compound, symmetry, system, functional, median velocity of phonons carrying heat along the worst-conducting direction [km/s], median heat-carrier lifetime in the least thermally conductive direction [ps]
NdBr3, Cmcm, at 600 K, r²SCAN+rVV10, 1.1, 13